At the PBEsol on HSE06 geometries level, the Sn<sub>Hf</sub> defect in monoclinic HfO<sub>2</sub> (P2<sub>1</sub>/c) (charge -1, spin 1/2, about C1 symmetry, nucleus: O with 3 Hf at 2.12 to 2.19 Å and 1 Sn at 2.31 Å, 2.31 Å from the atom with the most spin) (remark: this charge is never the stable one) shows an isotropic ¹⁷O hyperfine constant A<sub>iso</sub> of -87.1 MHz, a ¹⁷O dipolar hyperfine coupling T (A∥ = a<sub>iso</sub> + 2T) of -11.1 MHz, a ¹⁷O NQCC of -1.00 MHz and an atomic spin population (Voronoi partitioning) of 0.089 electrons.

According to PBEsol on HSE06 geometries, the Al<sub>Si</sub>-H<sub>i</sub> complex in alpha-quartz SiO<sub>2</sub> (P3<sub>2</sub>21) (charge +1, spin 1/2, about C1 symmetry, nucleus: O with 2 Si at 1.60 to 1.63 Å, 2.54 Å from the atom with the most spin) (remark: HSE06, which gave the structure, may spread the hole too far) has an isotropic ¹⁷O hyperfine constant A<sub>iso</sub> of -6.66 MHz, a ¹⁷O dipolar hyperfine coupling T (A∥ = a<sub>iso</sub> + 2T) of -15.0 MHz, a ¹⁷O NQCC of -4.33 MHz and an atomic spin population (Voronoi partitioning) of 0.092 electrons.